Relaxed structures from a DFT study of Er in place of Al at the 180° domain wall on (11-20) in wurtzite AlN

They can include metastable forms and reference structures, such as a clean host or a free molecule. Learned potentials proposed many of the starting structures, and made any amorphous part.

The defect with the wall at one place (Al119ErN120), relaxed in r2SCAN+rVV10:
240
Lattice="9.9454 0 0 0 10.7515 0 -0.0003 2.6871 23.3518" pbc="T T T"
N 2.796 2.967 0.814
Al 4.71 2.978 0.82
N 7.768 2.967 0.813
Al 9.682 2.979 0.818
N 0.31 4.739 0.814
Al 2.224 4.728 0.82
N 5.281 4.74 0.815
Al 7.195 4.729 0.82
N 2.796 8.342 0.815
N 7.767 8.343 0.816
Al 4.71 8.353 0.821
Al 9.682 8.354 0.821
N 0.31 10.114 0.806
Al 2.224 10.104 0.816
N 5.281 10.116 0.813
Al 7.194 10.104 0.817
N 2.809 0.275 2.338
Al 4.697 0.272 2.337
N 7.779 0.275 2.338
Al 9.669 0.273 2.325
N 0.321 2.056 2.339
Al 2.211 2.058 2.337
N 5.293 2.057 2.343
Al 7.183 2.059 2.336
N 2.808 5.649 2.343
Al 4.697 5.647 2.339
Al 9.67 5.647 2.336
N 7.78 5.65 2.342
N 0.322 7.43 2.339
Al 2.211 7.433 2.337
N 5.294 7.432 2.344
Al 7.183 7.434 2.338
N 2.804 2.957 3.889
Al 4.7 2.958 3.892
N 7.777 2.959 3.885
Al 9.674 2.959 3.886
N 0.318 4.747 3.884
Al 2.215 4.748 3.891
N 5.29 4.749 3.891
Al 7.187 4.749 3.89
N 2.805 8.332 3.888
Al 4.702 8.333 3.893
N 7.777 8.333 3.888
Al 9.675 8.332 3.884
N 0.32 10.121 3.865
Al 2.217 10.123 3.884
N 5.291 10.124 3.887
Al 7.186 10.123 3.885
N 0.32 2.058 5.431
Al 2.218 2.059 5.439
N 5.291 2.062 5.441
Al 7.187 2.062 5.433
N 2.805 5.644 5.44
Al 4.702 5.644 5.442
N 7.777 5.645 5.438
Al 9.675 5.641 5.432
N 0.321 7.429 5.425
Al 2.217 7.435 5.436
N 5.293 7.436 5.442
Al 7.191 7.437 5.438
N 2.812 11.022 5.428
Al 4.706 11.021 5.438
N 7.776 11.024 5.429
Al 9.673 11.022 5.401
N 0.327 10.125 6.919
Al 9.677 2.949 6.981
N 2.8 2.952 6.994
Al 4.696 2.957 6.989
N 7.78 2.955 6.981
N 0.318 4.734 6.976
Al 2.216 4.743 6.988
N 5.29 4.747 6.994
Al 7.186 4.746 6.984
N 2.808 8.332 6.987
Al 4.704 8.335 6.99
N 7.785 8.336 6.986
Al 9.685 8.334 6.969
Al 2.222 10.125 6.973
N 5.299 10.124 6.99
Al 7.192 10.123 6.978
N 5.293 2.06 8.538
Al 7.178 2.06 8.527
N 2.812 5.64 8.537
Al 9.669 5.64 8.514
Al 4.697 5.652 8.545
N 7.777 5.653 8.529
N 0.331 7.394 8.492
Al 2.219 7.424 8.535
N 5.301 7.437 8.541
Al 7.188 7.437 8.535
N 2.833 11.029 8.518
Al 4.716 11.025 8.545
N 7.789 11.027 8.529
Al 9.682 11.009 8.461
N 0.316 2.06 8.556
Al 2.218 2.058 8.557
N 0.382 9.986 9.837
N 7.718 2.99 10.04
Al 9.637 3.054 10.043
Al 9.694 8.287 10.015
Al 2.267 10.077 10.024
N 2.813 2.967 10.083
Al 4.73 2.987 10.068
Al 2.227 4.733 10.072
N 0.312 4.789 10.056
N 5.273 4.761 10.082
Al 7.18 4.757 10.059
N 2.825 8.315 10.064
Al 4.732 8.347 10.079
N 7.777 8.33 10.072
N 5.319 10.121 10.086
Al 7.222 10.101 10.06
Al 2.931 2.035 11.714
N 4.864 2.066 11.713
Al 7.808 2.148 11.72
N 9.693 2.341 11.728
Al 0.407 5.674 11.721
N 2.321 5.651 11.715
Al 5.384 5.669 11.726
N 7.304 5.654 11.714
Al 2.897 7.416 11.715
N 4.813 7.431 11.721
Al 7.873 7.424 11.723
N 9.792 7.453 11.718
Er 0.191 11.022 11.705
N 2.441 11 11.665
Al 5.406 11.04 11.723
N 7.413 11.035 11.725
N 2.321 2.956 13.245
Al 2.906 4.752 13.246
Al 2.93 10.116 13.237
Al 0.424 3.031 13.276
Al 5.381 2.975 13.267
N 7.26 2.99 13.286
N 4.793 4.758 13.255
Al 7.884 4.768 13.262
N 9.775 4.804 13.286
Al 0.418 8.28 13.313
N 2.316 8.329 13.255
Al 5.385 8.32 13.257
N 7.263 8.305 13.263
N 4.835 10.123 13.261
Al 7.825 10.084 13.344
N 9.677 9.977 13.518
Al 2.894 2.059 14.807
N 4.787 2.067 14.811
Al 7.872 2.067 14.815
N 9.777 2.058 14.803
Al 0.426 5.641 14.845
N 2.322 5.638 14.812
Al 5.385 5.647 14.814
N 7.279 5.645 14.819
Al 2.903 7.434 14.816
N 4.795 7.438 14.816
Al 7.878 7.427 14.825
N 2.317 11.012 14.801
Al 5.374 11.031 14.829
N 7.258 11.038 14.848
N 9.772 7.399 14.859
Al 0.414 11.002 14.888
Al 0.413 2.949 16.37
N 2.31 2.953 16.36
Al 5.388 2.957 16.363
N 7.286 2.957 16.368
Al 2.905 4.744 16.363
N 4.8 4.747 16.363
Al 7.873 4.747 16.366
N 9.771 4.734 16.378
Al 0.41 8.332 16.384
N 2.309 8.332 16.364
Al 5.388 8.335 16.364
N 7.286 8.338 16.366
Al 2.899 10.122 16.365
N 4.792 10.123 16.37
Al 7.875 10.129 16.386
N 9.771 10.124 16.433
Al 2.903 2.061 17.913
N 4.8 2.061 17.912
Al 0.416 5.641 17.921
N 2.314 5.644 17.912
Al 5.389 5.645 17.913
N 7.286 5.646 17.915
Al 2.902 7.436 17.914
N 4.8 7.436 17.913
Al 7.875 7.437 17.918
N 9.771 7.43 17.928
N 2.317 11.022 17.918
Al 5.385 11.021 17.919
N 7.28 11.024 17.929
Al 7.873 12.812 17.919
N 9.771 12.81 17.922
Al 0.42 11.023 17.952
Al 0.418 2.959 19.465
N 2.315 2.958 19.462
Al 5.391 2.958 19.461
N 7.287 2.959 19.466
Al 2.905 4.748 19.461
N 4.801 4.749 19.462
Al 7.877 4.749 19.462
N 9.773 4.747 19.469
Al 0.417 8.332 19.47
N 2.315 8.332 19.464
Al 5.39 8.333 19.462
N 7.287 8.333 19.466
Al 2.906 10.123 19.465
N 4.801 10.123 19.468
Al 7.876 10.124 19.471
N 9.773 10.121 19.488
Al 0.422 5.647 21.017
N 2.312 5.65 21.009
Al 5.395 5.647 21.014
N 7.284 5.65 21.01
Al 2.909 7.434 21.015
N 4.798 7.431 21.01
Al 7.881 7.433 21.017
N 9.77 7.43 21.016
Al 0.423 11.024 21.028
N 2.312 11.026 21.013
Al 5.394 11.023 21.017
N 7.283 11.027 21.017
Al 2.909 12.81 21.014
N 4.798 12.808 21.009
Al 7.88 12.81 21.016
N 9.771 12.807 21.012
Al 0.411 2.978 22.531
N 2.325 2.967 22.536
Al 5.381 2.978 22.532
N 7.295 2.967 22.538
Al 2.897 4.729 22.533
N 4.81 4.74 22.538
Al 7.868 4.728 22.533
N 9.782 4.739 22.539
N 2.324 8.342 22.539
N 7.295 8.342 22.54
Al 0.41 8.352 22.536
Al 5.381 8.352 22.534
Al 2.897 10.103 22.535
N 4.81 10.114 22.54
Al 7.868 10.104 22.537
N 9.782 10.113 22.545

The defect with the wall at one place (Al119ErN120), relaxed in r2SCAN+rVV10:
240
Lattice="9.9454 0 0 0 10.7515 0 -0.0003 2.6871 23.3518" pbc="T T T"
N 2.805 2.967 0.815
Al 4.718 2.978 0.821
N 7.776 2.967 0.816
Al 9.69 2.979 0.82
N 0.318 4.739 0.817
Al 2.232 4.729 0.822
N 5.29 4.74 0.817
Al 7.203 4.729 0.822
N 2.805 8.343 0.817
N 7.775 8.343 0.819
Al 4.719 8.353 0.822
Al 9.689 8.354 0.823
N 0.317 10.114 0.809
Al 2.232 10.104 0.818
N 5.29 10.116 0.814
Al 7.203 10.105 0.82
N 2.817 0.276 2.338
Al 4.705 0.273 2.337
N 7.787 0.275 2.342
Al 9.677 0.273 2.327
N 0.329 2.057 2.341
Al 2.219 2.059 2.338
N 5.302 2.057 2.345
Al 7.191 2.059 2.34
Al 4.705 5.648 2.341
N 7.788 5.65 2.346
Al 9.678 5.648 2.338
N 2.816 5.65 2.345
N 0.33 7.43 2.341
Al 2.219 7.434 2.339
N 5.302 7.432 2.345
Al 7.191 7.434 2.341
N 2.813 2.959 3.888
Al 4.709 2.959 3.894
N 7.785 2.958 3.892
Al 9.682 2.96 3.889
N 0.327 4.748 3.886
Al 2.223 4.749 3.893
N 5.299 4.749 3.893
Al 7.195 4.748 3.894
N 2.813 8.334 3.89
Al 4.71 8.333 3.894
N 7.785 8.333 3.892
Al 9.683 8.332 3.886
N 0.327 10.122 3.867
Al 2.224 10.124 3.884
N 5.299 10.124 3.887
Al 7.194 10.123 3.89
N 0.328 2.059 5.432
Al 2.227 2.061 5.436
N 5.3 2.062 5.442
Al 7.197 2.061 5.441
N 2.814 5.647 5.441
Al 4.711 5.645 5.442
N 7.786 5.644 5.444
Al 9.684 5.641 5.434
N 0.328 7.43 5.427
Al 2.224 7.437 5.438
N 5.3 7.436 5.442
Al 7.198 7.436 5.442
N 2.82 11.024 5.426
Al 4.715 11.021 5.436
N 7.783 11.023 5.436
Al 9.68 11.024 5.403
N 0.329 10.125 6.921
Al 9.686 2.949 6.984
N 2.814 2.958 6.987
Al 4.712 2.957 6.992
N 7.79 2.953 6.994
N 0.328 4.734 6.978
Al 2.226 4.748 6.989
N 5.3 4.747 6.992
Al 7.195 4.744 6.992
N 2.814 8.338 6.989
Al 4.712 8.335 6.992
N 7.79 8.332 6.992
Al 9.689 8.333 6.972
Al 2.224 10.13 6.97
N 5.308 10.124 6.985
Al 7.201 10.122 6.99
Al 2.228 2.067 8.54
N 5.313 2.068 8.544
Al 7.206 2.059 8.547
N 2.821 5.645 8.536
Al 4.715 5.647 8.541
N 7.778 5.638 8.543
Al 9.673 5.641 8.51
N 0.328 7.399 8.496
Al 2.222 7.428 8.53
N 5.304 7.438 8.54
Al 7.197 7.434 8.54
N 2.842 11.038 8.507
Al 4.726 11.031 8.526
Al 9.686 11.002 8.467
N 0.322 2.058 8.552
N 7.783 11.013 8.554
N 0.423 9.977 9.837
Al 9.681 8.281 10.042
Al 2.275 10.084 10.011
N 2.84 2.99 10.069
Al 4.718 2.975 10.088
N 7.779 2.956 10.11
Al 9.675 3.031 10.079
N 0.325 4.804 10.069
Al 2.216 4.768 10.093
N 5.307 4.758 10.101
Al 7.194 4.752 10.109
N 2.837 8.305 10.092
Al 4.715 8.32 10.098
N 7.783 8.329 10.1
N 5.265 10.123 10.095
Al 7.169 10.116 10.118
Al 7.168 2.034 11.641
Al 2.292 2.148 11.635
N 5.236 2.066 11.642
N 0.406 2.341 11.627
N 2.796 5.654 11.641
Al 4.716 5.669 11.629
N 7.778 5.651 11.64
Al 9.693 5.674 11.634
Al 2.226 7.424 11.632
N 5.286 7.431 11.634
Al 7.202 7.416 11.64
N 0.308 7.453 11.637
N 2.687 11.035 11.63
Al 4.694 11.04 11.632
N 7.659 11 11.689
Er 9.909 11.022 11.65
N 2.381 2.99 13.314
Al 5.369 2.987 13.286
N 7.287 2.967 13.271
Al 0.463 3.054 13.312
Al 7.873 4.733 13.283
Al 2.919 4.757 13.295
N 4.826 4.761 13.273
N 9.788 4.789 13.299
Al 0.406 8.287 13.34
N 2.322 8.33 13.283
Al 5.368 8.347 13.276
N 7.274 8.315 13.291
Al 2.878 10.101 13.295
N 4.781 10.121 13.268
Al 7.833 10.077 13.331
N 9.718 9.986 13.518
Al 2.922 2.06 14.828
N 4.807 2.059 14.817
Al 7.882 2.058 14.797
N 9.784 2.059 14.799
Al 0.431 5.64 14.841
N 7.287 5.64 14.818
N 2.322 5.653 14.826
Al 5.403 5.652 14.81
Al 2.912 7.437 14.82
N 4.798 7.436 14.814
Al 7.881 7.424 14.82
N 2.311 11.027 14.826
Al 5.384 11.025 14.809
N 7.267 11.029 14.837
N 9.769 7.394 14.863
Al 0.418 11.009 14.894
Al 0.423 2.949 16.373
N 2.32 2.955 16.373
Al 5.404 2.956 16.365
N 7.3 2.952 16.361
Al 2.914 4.746 16.371
N 4.81 4.747 16.361
Al 7.884 4.743 16.367
N 9.782 4.734 16.379
Al 0.415 8.333 16.386
N 2.315 8.335 16.369
Al 5.396 8.334 16.365
N 7.292 8.332 16.369
Al 2.908 10.123 16.377
N 4.801 10.124 16.364
Al 7.878 10.125 16.381
N 9.773 10.124 16.435
Al 2.913 2.062 17.921
N 4.809 2.061 17.914
Al 0.424 5.64 17.923
N 2.322 5.645 17.917
Al 5.397 5.644 17.913
N 7.294 5.643 17.915
Al 2.909 7.437 17.917
N 4.807 7.435 17.913
Al 7.883 7.435 17.919
N 9.779 7.429 17.93
N 2.324 11.023 17.926
Al 5.394 11.02 17.917
N 7.288 11.022 17.927
Al 7.882 12.81 17.916
N 9.78 12.809 17.923
Al 0.426 11.022 17.954
Al 0.426 2.959 19.467
N 2.323 2.958 19.468
Al 5.4 2.958 19.462
N 7.296 2.957 19.465
Al 2.913 4.748 19.465
N 4.81 4.748 19.464
Al 7.885 4.747 19.463
N 9.782 4.747 19.471
Al 0.425 8.332 19.473
N 2.322 8.333 19.468
Al 5.398 8.332 19.463
N 7.294 8.332 19.468
Al 2.914 10.122 19.47
N 4.809 10.123 19.467
Al 7.883 10.123 19.471
N 9.78 10.121 19.49
Al 0.43 5.647 21.02
N 2.32 5.65 21.013
Al 5.403 5.647 21.016
N 7.292 5.649 21.012
Al 2.917 7.434 21.018
N 4.806 7.431 21.012
Al 7.889 7.433 21.019
N 9.778 7.429 21.018
Al 0.431 11.023 21.03
N 2.321 11.026 21.017
Al 5.403 11.023 21.018
N 7.291 11.026 21.017
Al 2.917 12.81 21.018
N 4.807 12.807 21.011
Al 7.889 12.809 21.017
N 9.779 12.807 21.013
Al 0.418 2.978 22.533
N 2.333 2.967 22.539
Al 5.39 2.977 22.534
N 7.304 2.966 22.54
Al 2.905 4.729 22.535
N 4.819 4.74 22.54
Al 7.876 4.728 22.535
N 9.79 4.739 22.541
N 2.332 8.342 22.541
N 7.304 8.341 22.542
Al 0.417 8.352 22.538
Al 5.39 8.352 22.535
Al 2.905 10.103 22.538
N 4.819 10.114 22.542
Al 7.875 10.103 22.538
N 9.79 10.113 22.547

The defect with the wall at one place (Al119ErN120), relaxed in r2SCAN+rVV10:
240
Lattice="9.9454 0 0 0 10.7515 0 -0.0003 2.6871 23.3518" pbc="T T T"
N 2.805 2.967 0.816
Al 4.719 2.978 0.823
N 7.776 2.966 0.816
Al 9.691 2.979 0.821
N 0.318 4.74 0.816
Al 2.232 4.729 0.823
N 5.29 4.74 0.818
Al 7.204 4.728 0.822
N 2.805 8.343 0.819
N 7.775 8.342 0.818
Al 4.719 8.354 0.824
Al 9.69 8.354 0.822
N 0.317 10.115 0.81
Al 2.232 10.105 0.819
N 5.29 10.116 0.815
Al 7.204 10.104 0.82
N 2.815 0.275 2.341
Al 4.704 0.273 2.339
N 7.786 0.275 2.342
Al 9.676 0.273 2.329
N 0.328 2.057 2.343
Al 2.218 2.059 2.339
N 5.301 2.057 2.347
Al 7.19 2.059 2.341
N 2.815 5.65 2.346
Al 4.704 5.648 2.342
N 7.787 5.649 2.346
Al 9.677 5.647 2.339
N 0.328 7.431 2.342
Al 2.218 7.434 2.341
N 5.301 7.432 2.347
Al 7.19 7.434 2.341
N 2.81 2.958 3.891
Al 4.707 2.958 3.895
N 7.782 2.957 3.893
Al 9.679 2.959 3.891
N 0.324 4.747 3.888
Al 2.221 4.748 3.894
N 5.296 4.749 3.894
Al 7.193 4.748 3.895
N 2.81 8.333 3.892
Al 4.707 8.333 3.895
N 7.782 8.332 3.892
Al 9.68 8.332 3.888
N 0.324 10.122 3.872
Al 2.221 10.124 3.888
N 5.296 10.124 3.889
Al 7.191 10.123 3.89
N 0.323 2.059 5.436
Al 2.222 2.06 5.439
N 5.296 2.061 5.444
Al 7.192 2.061 5.443
N 2.81 5.645 5.442
Al 4.707 5.644 5.444
N 7.782 5.644 5.444
Al 9.68 5.641 5.436
N 0.324 7.43 5.431
Al 2.221 7.436 5.44
N 5.296 7.436 5.444
Al 7.193 7.436 5.442
N 2.813 11.023 5.432
Al 4.708 11.021 5.438
N 7.779 11.023 5.437
Al 9.676 11.023 5.41
N 0.322 10.123 6.934
N 2.808 2.955 6.991
Al 4.706 2.956 6.995
N 7.783 2.953 6.996
Al 9.679 2.95 6.988
N 0.323 4.736 6.981
Al 2.221 4.746 6.991
N 5.295 4.746 6.993
Al 7.19 4.744 6.992
N 2.808 8.336 6.992
Al 4.706 8.334 6.994
N 7.783 8.333 6.991
Al 9.682 8.332 6.975
Al 2.217 10.127 6.978
N 5.299 10.124 6.988
Al 7.193 10.123 6.987
Al 2.218 2.065 8.546
N 5.303 2.064 8.548
N 2.815 5.644 8.538
Al 4.709 5.645 8.543
N 7.776 5.641 8.543
Al 9.672 5.642 8.518
N 0.322 7.406 8.503
Al 2.217 7.429 8.537
N 5.299 7.435 8.541
Al 7.192 7.434 8.54
N 2.821 11.034 8.519
Al 4.703 11.028 8.53
N 7.776 11.014 8.549
Al 9.681 11.003 8.481
N 0.313 2.059 8.555
Al 7.199 2.061 8.552
N 0.404 10.003 9.883
Al 9.681 8.288 10.047
Al 2.262 10.093 10.046
N 2.821 2.976 10.079
Al 4.703 2.973 10.086
N 7.775 2.957 10.112
Al 9.681 3.025 10.086
N 0.321 4.803 10.078
Al 2.217 4.762 10.092
N 5.297 4.76 10.102
Al 7.192 4.755 10.101
N 2.82 8.3 10.098
Al 4.702 8.313 10.097
N 7.776 8.333 10.098
N 5.233 10.118 10.09
Al 7.127 10.113 10.084
Al 2.262 2.131 11.666
N 5.238 2.079 11.658
Al 7.124 2.078 11.665
N 0.411 2.322 11.66
N 2.806 5.646 11.656
Al 4.701 5.649 11.66
N 7.789 5.648 11.655
Al 9.679 5.66 11.658
Al 2.213 7.435 11.66
N 5.307 7.433 11.654
Al 7.196 7.434 11.661
N 0.317 7.453 11.653
N 2.73 11.026 11.662
Al 4.676 11.025 11.664
N 7.562 11.017 11.661
Er 9.742 11.021 11.677
N 2.817 2.995 13.222
Al 4.715 3 13.202
N 7.77 2.964 13.192
Al 9.691 3.05 13.213
Al 7.205 4.737 13.189
N 0.306 4.804 13.221
Al 2.223 4.75 13.199
N 5.293 4.757 13.191
N 2.821 8.304 13.194
Al 4.716 8.327 13.191
N 7.763 8.335 13.203
Al 9.692 8.293 13.242
N 5.208 10.114 13.22
Al 7.119 10.082 13.204
Al 2.286 10.074 13.26
N 0.409 9.972 13.422
Al 7.874 2.026 14.825
N 9.798 2.043 14.818
Al 2.924 2.065 14.849
N 4.835 2.07 14.833
N 7.301 5.642 14.834
N 2.337 5.655 14.846
Al 5.391 5.661 14.839
Al 2.914 7.412 14.845
N 4.83 7.427 14.84
N 7.282 11.017 14.828
Al 0.422 5.669 14.867
Al 7.857 7.407 14.85
N 9.762 7.4 14.875
Al 0.47 11.032 14.915
Al 5.361 11.046 14.853
N 2.386 11.053 14.869
Al 0.432 2.953 16.361
N 2.323 2.966 16.373
Al 5.416 2.961 16.363
N 7.305 2.952 16.36
Al 2.922 4.748 16.368
N 4.812 4.743 16.367
Al 7.893 4.74 16.36
N 9.782 4.733 16.375
Al 0.427 8.34 16.367
N 2.322 8.342 16.364
Al 5.407 8.335 16.368
N 7.293 8.338 16.372
Al 2.932 10.124 16.387
N 4.815 10.119 16.384
Al 7.888 10.124 16.361
N 9.778 10.125 16.411
Al 2.918 2.062 17.92
N 4.816 2.062 17.913
Al 0.43 5.643 17.921
N 2.327 5.647 17.917
Al 5.404 5.646 17.916
N 7.301 5.643 17.911
Al 2.914 7.438 17.918
N 4.811 7.436 17.916
Al 7.892 7.435 17.919
N 9.789 7.435 17.921
Al 0.43 11.022 17.945
N 2.328 11.023 17.93
Al 5.408 11.023 17.926
N 7.301 11.021 17.918
Al 7.893 12.81 17.916
N 9.789 12.811 17.917
Al 0.432 2.959 19.463
N 2.329 2.959 19.467
Al 5.404 2.958 19.462
N 7.301 2.957 19.463
Al 2.918 4.75 19.464
N 4.815 4.749 19.465
Al 7.889 4.748 19.462
N 9.786 4.748 19.468
Al 0.43 8.332 19.468
N 2.328 8.334 19.467
Al 5.403 8.332 19.464
N 7.3 8.332 19.466
Al 2.919 10.124 19.473
N 4.815 10.124 19.471
Al 7.889 10.123 19.466
N 9.785 10.122 19.483
Al 0.433 5.648 21.018
Al 5.406 5.648 21.017
N 7.296 5.649 21.011
N 2.323 5.65 21.013
Al 2.92 7.434 21.018
N 4.809 7.432 21.013
Al 7.892 7.433 21.018
N 9.782 7.431 21.015
Al 0.434 11.024 21.026
N 2.324 11.027 21.019
Al 5.407 11.024 21.021
N 7.296 11.025 21.014
Al 2.921 12.811 21.018
N 4.81 12.808 21.011
Al 7.893 12.81 21.016
N 9.783 12.808 21.011
Al 0.42 2.978 22.532
N 2.335 2.967 22.54
Al 5.392 2.978 22.534
N 7.306 2.966 22.539
Al 2.907 4.729 22.535
N 4.821 4.74 22.541
Al 7.878 4.728 22.535
N 9.792 4.74 22.541
N 2.334 8.342 22.542
N 7.306 8.341 22.541
Al 0.419 8.353 22.537
Al 5.392 8.353 22.536
Al 2.907 10.104 22.539
N 4.821 10.115 22.544
Al 7.878 10.103 22.537
N 9.792 10.114 22.545

The defect with the wall at one place (Al119ErN120), relaxed in r2SCAN+rVV10:
240
Lattice="9.9454 0 0 0 10.7515 0 -0.0003 2.6871 23.3518" pbc="T T T"
N 2.803 2.967 0.815
Al 4.718 2.978 0.822
N 7.775 2.967 0.817
Al 9.69 2.979 0.821
N 0.317 4.74 0.817
Al 2.232 4.729 0.822
N 5.289 4.74 0.818
Al 7.203 4.729 0.823
N 2.804 8.342 0.818
N 7.775 8.342 0.819
Al 4.718 8.353 0.823
Al 9.69 8.354 0.823
N 0.317 10.115 0.81
Al 2.231 10.104 0.819
N 5.289 10.116 0.815
Al 7.202 10.104 0.82
N 2.815 0.275 2.34
Al 4.704 0.273 2.338
N 7.786 0.275 2.342
Al 9.676 0.273 2.329
N 0.328 2.057 2.343
Al 2.218 2.059 2.339
N 5.3 2.057 2.346
Al 7.19 2.059 2.341
N 2.815 5.65 2.346
Al 4.704 5.648 2.342
N 7.787 5.65 2.346
Al 9.677 5.648 2.339
N 0.328 7.431 2.342
Al 2.218 7.434 2.34
N 5.301 7.432 2.347
Al 7.19 7.434 2.341
N 2.81 2.958 3.89
Al 4.707 2.959 3.895
N 7.783 2.958 3.893
Al 9.68 2.959 3.891
N 0.324 4.748 3.888
Al 2.221 4.749 3.894
N 5.297 4.749 3.894
Al 7.193 4.749 3.895
N 2.811 8.333 3.892
Al 4.707 8.333 3.895
N 7.783 8.333 3.893
Al 9.68 8.333 3.888
N 0.325 10.123 3.871
Al 2.221 10.124 3.887
N 5.297 10.124 3.889
Al 7.192 10.123 3.89
N 0.325 2.06 5.436
Al 2.223 2.061 5.439
N 5.297 2.061 5.444
Al 7.193 2.062 5.443
N 2.811 5.646 5.443
Al 4.708 5.645 5.444
N 7.783 5.644 5.445
Al 9.681 5.642 5.437
N 0.325 7.431 5.431
Al 2.222 7.437 5.441
N 5.297 7.436 5.445
Al 7.195 7.436 5.442
N 2.815 11.023 5.431
Al 4.71 11.021 5.437
N 7.78 11.024 5.436
Al 9.677 11.023 5.409
N 0.324 10.124 6.932
N 2.809 2.956 6.99
Al 4.708 2.957 6.994
N 7.785 2.955 6.996
Al 9.681 2.952 6.987
N 0.325 4.737 6.982
Al 2.223 4.747 6.991
N 5.297 4.747 6.994
Al 7.192 4.746 6.993
N 2.81 8.336 6.993
Al 4.708 8.335 6.994
N 7.785 8.334 6.992
Al 9.684 8.333 6.975
Al 2.219 10.128 6.977
N 5.301 10.125 6.987
Al 7.195 10.124 6.987
Al 2.22 2.065 8.544
N 5.305 2.065 8.548
N 2.817 5.644 8.539
Al 4.711 5.646 8.544
N 7.778 5.643 8.544
Al 9.674 5.643 8.518
N 0.324 7.406 8.504
Al 2.22 7.429 8.537
N 5.301 7.436 8.543
Al 7.194 7.436 8.541
N 2.824 11.035 8.517
Al 4.706 11.029 8.528
N 7.778 11.015 8.55
Al 9.683 11.004 8.477
N 0.316 2.061 8.554
Al 7.201 2.062 8.551
N 0.41 10.001 9.876
Al 9.685 8.286 10.05
Al 2.267 10.093 10.044
N 2.823 2.978 10.077
Al 4.706 2.973 10.087
N 7.779 2.961 10.111
Al 9.684 3.026 10.086
N 0.323 4.806 10.08
Al 2.22 4.765 10.094
N 5.301 4.76 10.103
Al 7.196 4.76 10.105
N 2.824 8.3 10.1
Al 4.706 8.311 10.101
N 7.779 8.336 10.099
N 5.236 10.117 10.088
Al 7.129 10.116 10.087
Al 2.267 2.131 11.658
N 5.235 2.083 11.66
Al 7.129 2.083 11.658
N 0.409 2.322 11.66
N 2.806 5.642 11.66
Al 4.707 5.647 11.658
N 7.788 5.648 11.662
Al 9.686 5.661 11.659
Al 2.22 7.438 11.66
N 5.305 7.438 11.661
Al 7.202 7.441 11.66
N 0.316 7.464 11.663
N 2.728 11.019 11.662
Al 4.688 11.021 11.659
N 7.565 11.019 11.662
Er 9.751 11.015 11.667
N 2.827 2.983 13.241
Al 4.703 2.975 13.235
N 7.784 2.963 13.208
Al 9.681 3.027 13.236
N 0.327 4.8 13.239
Al 2.217 4.763 13.228
N 5.305 4.755 13.214
Al 7.192 4.755 13.219
N 2.827 8.303 13.222
Al 4.703 8.313 13.224
N 7.784 8.338 13.223
N 5.242 10.113 13.231
Al 7.128 10.113 13.242
Al 9.682 8.289 13.28
Al 2.267 10.091 13.286
N 0.42 9.995 13.459
Al 2.231 2.05 14.748
Al 7.216 2.039 14.743
N 0.308 2.054 14.744
N 5.305 2.057 14.747
Al 4.723 5.663 14.749
N 7.768 5.646 14.758
N 2.813 5.653 14.758
Al 9.681 5.658 14.776
N 0.314 7.394 14.798
Al 2.227 7.409 14.759
N 5.294 7.426 14.756
Al 7.203 7.412 14.753
N 7.774 11.018 14.755
Al 9.7 11.026 14.824
N 2.827 11.052 14.779
Al 4.722 11.051 14.765
Al 0.414 2.972 16.395
N 2.327 2.966 16.386
Al 5.398 2.973 16.387
N 7.311 2.957 16.384
Al 2.908 4.726 16.389
N 4.825 4.735 16.383
Al 7.868 4.722 16.396
N 9.781 4.728 16.398
Al 5.39 8.349 16.392
N 7.304 8.334 16.388
Al 0.417 8.358 16.404
N 2.334 8.351 16.386
Al 2.913 10.111 16.403
N 4.829 10.115 16.393
Al 7.861 10.1 16.406
N 9.768 10.113 16.445
Al 2.916 2.06 17.911
Al 0.43 5.644 17.914
N 2.322 5.649 17.912
Al 5.402 5.645 17.911
N 7.292 5.647 17.918
Al 2.915 7.436 17.911
N 4.806 7.43 17.916
Al 7.892 7.431 17.915
N 9.781 7.428 17.925
Al 0.431 11.023 17.941
N 2.322 11.027 17.925
Al 5.402 11.023 17.921
N 7.287 11.026 17.927
N 4.807 12.809 17.912
Al 7.89 12.807 17.915
N 9.78 12.805 17.922
Al 0.429 2.959 19.466
N 2.326 2.957 19.463
Al 5.401 2.958 19.462
N 7.297 2.956 19.464
Al 2.914 4.748 19.463
N 4.811 4.749 19.463
Al 7.888 4.747 19.465
N 9.785 4.748 19.467
Al 0.428 8.332 19.471
N 2.325 8.332 19.465
Al 5.401 8.332 19.464
N 7.298 8.331 19.465
Al 2.915 10.122 19.471
N 4.811 10.123 19.469
Al 7.887 10.122 19.471
N 9.784 10.122 19.484
Al 0.431 5.647 21.017
N 2.321 5.649 21.011
Al 5.404 5.646 21.015
N 7.293 5.649 21.012
Al 2.918 7.434 21.017
N 4.807 7.431 21.012
Al 7.89 7.433 21.018
N 9.779 7.43 21.016
Al 0.431 11.023 21.027
N 2.321 11.026 21.016
Al 5.404 11.022 21.019
N 7.293 11.025 21.016
Al 2.918 12.81 21.015
N 4.808 12.807 21.01
Al 7.889 12.809 21.017
N 9.78 12.807 21.012
Al 0.418 2.978 22.533
N 2.333 2.967 22.538
Al 5.39 2.977 22.534
N 7.304 2.966 22.54
Al 2.905 4.729 22.534
N 4.819 4.74 22.54
Al 7.876 4.728 22.536
N 9.791 4.739 22.541
N 2.333 8.341 22.541
N 7.304 8.341 22.541
Al 0.418 8.352 22.537
Al 5.39 8.352 22.536
Al 2.905 10.103 22.538
N 4.819 10.114 22.543
Al 7.876 10.103 22.538
N 9.79 10.114 22.546
